Computed values

r2SCAN+rVV10 run on Nb2W2STe7 [P3m1], neutral Li interstitial, 36-atom cell finished: largest host-atom relaxation distance = 0.317 Å
r2SCAN+rVV10 run on TaMo3Se7Te [P3m1], neutral O interstitial, 36-atom cell (remark: doubtful: the cells may differ in a second way, such as a distortion that only some of them made, so their differences needn't come from the stated change) finished: largest host-atom relaxation distance = 1.581 Å
DFT-r2SCAN run on Mg2RhIn3 [No. 51], neutral interstitial O atom (O_i), 24-atom host supercell finished: largest host-atom relaxation distance = 0.275 Å
DFT-r2SCAN run on TaMo [No. 129], neutral interstitial O atom (O_i), 32-atom host supercell finished: largest host-atom relaxation distance = 0.147 Å
DFT-r2SCAN run on YPd5Ga [No. 123], neutral Ga interstitial (Ga_i), 28-atom host supercell finished: largest host-atom relaxation distance = 0.084 Å
DFT-r2SCAN run on ZrWMoN2 [No. 9], neutral interstitial B atom (B_i), 30-atom host supercell finished: largest host-atom relaxation distance = 0.120 Å
DFT-r2SCAN run on Ti5Ir3 [P63/mcm], neutral N interstitial, 32-atom cell finished: largest host-atom relaxation distance = 0.068 Å
DFT-HSE06 run on In2TiO5 [Cmcm], neutral O interstitial, 48-atom cell finished: largest host-atom relaxation distance = 0.730 Å
DFT-r2SCAN run on In6NPSb4 [No. 25], neutral In-site vacancy (V_In) (next to 1 N), 24-atom host supercell finished: largest host-atom relaxation distance = 0.466 Å
DFT-r2SCAN run on Mg3Pt3Al2 [No. 193], neutral Pt interstitial (Pt_i), 32-atom host supercell finished: largest host-atom relaxation distance = 0.217 Å
DFT-r2SCAN run on Mg6CdZnO8 [Cmmm], neutral H interstitial, 32-atom cell finished: largest host-atom relaxation distance = 0.370 Å
DFT-r2SCAN run on Mn6N [C2/m], neutral N interstitial, 28-atom cell finished: largest host-atom relaxation distance = 0.132 Å
DFT-r2SCAN run on Ba2Pt6SnGe [No. 12], neutral Ge interstitial (Ge_i), 30-atom host supercell (remark: doubtful: a reported test of magnetic order or of stability may not show what is said of it) finished: largest host-atom relaxation distance = 1.700 Å
DFT-r2SCAN run on MgCd5Te6 [P2], neutral Mg interstitial, 24-atom cell finished: largest host-atom relaxation distance = 0.117 Å
DFT-HSE06 run on HfTiGe2O8 [Cm], neutral Ge interstitial, 36-atom cell finished: largest host-atom relaxation distance = 0.316 Å
DFT-r2SCAN run on RuRh2 [No. 164], neutral interstitial N atom (N_i), 27-atom host supercell finished: largest host-atom relaxation distance = 0.132 Å
DFT-PBEsol run on Sc2VPt9 [No. 123], neutral interstitial C atom (C_i), 24-atom host supercell finished: largest host-atom relaxation distance = 0.165 Å
DFT-r2SCAN run on Mg8In [No. 139], neutral interstitial O atom (O_i), 27-atom host supercell finished: largest host-atom relaxation distance = 0.070 Å
DFT-r2SCAN run on germanium(IV) oxide [No. 33], neutral interstitial H atom (H_i), 24-atom host supercell finished: largest host-atom relaxation distance = 0.245 Å
DFT-r2SCAN run on Ba2InGa7 [No. 115], neutral interstitial O atom (O_i), 30-atom host supercell finished: largest host-atom relaxation distance = 0.404 Å
DFT-r2SCAN run on HfTiSi4 [No. 51], neutral interstitial H atom (H_i), 48-atom host supercell finished: largest host-atom relaxation distance = 0.136 Å
DFT-r2SCAN run on In4GaNAs4 [No. 82], neutral In-site vacancy (V_In), 30-atom host supercell finished: largest host-atom relaxation distance = 0.351 Å
DFT-r2SCAN run on potassium metatantalate [No. 65], neutral interstitial H atom (H_i), 30-atom host supercell finished: largest host-atom relaxation distance = 0.167 Å
DFT-r2SCAN run on Hf4Al3 [Cmmm], neutral C interstitial, 28-atom cell finished: largest host-atom relaxation distance = 0.334 Å